1. SrAuBi in P63mc: HSE06 calculated band gap including spin-orbit coupling 0.00 eV
2. SnGa4Zn2 in C2/m: r2SCAN calculated band gap including spin-orbit coupling 0.00 eV